First-principles data

HfMn2P2 [I4/mmm] | vdW-DF3-opt2 | DOS near E_F (about ±0.2 eV): 0.701 states/eV per atom